Simulation summary

Task: estimate the harmonic transition-state theory on RPBE//rev-vdW-DF2 result for the reaction Ru(C2H5)Cp(CO)2* → Ru(C2H4)Cp(CO)2* + H* on Ru(0001) precovered with 7.5 H per nm² (1.59 nm² cell) (remark: may be too fast, as any rise to the separated fragments isn't counted).
Answer: log10(k_f/s⁻¹) at 200 °C 4.3, log10(k_f/s⁻¹) at 300 °C 5.8, log10(k_f/s⁻¹) at 400 °C 6.9 and log₁₀ of the reaction probability per gas-surface collision at 300 °C, without blocking by the layer -13.6

Task: estimate the harmonic transition-state theory on r²SCAN+rVV10//rev-vdW-DF2 result for the reaction Ta(Cp)* → Ta* + (Cp)* on Si-terminated TaSi2(10-12) (remark: the same calculation in rev-vdW-DF2 missed its lab check on barriers; the saddle has no imaginary mode on a rigid slab; DFT didn't follow the whole path).
Answer: log10(k_f/s⁻¹) at 200 °C -14.9, log10(k_f/s⁻¹) at 300 °C -10.0 and log10(k_f/s⁻¹) at 400 °C -6.5

Task: estimate the harmonic transition-state theory on RPBE//rev-vdW-DF2 result for the reaction cyclo[CH2CH2CH2CHCHCH]* → chd* + H* on Si-terminated C49-TiSi2(021) (axes a < c < b) (chd: 1,3-cyclohexadiene) (remark: the surface itself rearranges).
Answer: log10(k_f/s⁻¹) at 200 °C 5.8, log10(k_f/s⁻¹) at 300 °C 7.3 and log10(k_f/s⁻¹) at 400 °C 8.4

Q: What does harmonic transition-state theory on r²SCAN+rVV10//rev-vdW-DF2 give for the surface reaction CH3CH(CH3)O_ads → CH3C(CH3)O_ads + H_ads on single-crystal Mo(110) (remark: the same calculation in rev-vdW-DF2 missed its lab check on barriers)?
A: The log10(k_f/s⁻¹) at 200 °C is 5.6, the log10(k_f/s⁻¹) at 300 °C is 6.9, the log10(k_f/s⁻¹) at 400 °C is 7.8 and the log10 of the reverse rate coefficient in s⁻¹ per surface site at 300 °C, for unit coverages of the reacting species is 5.5.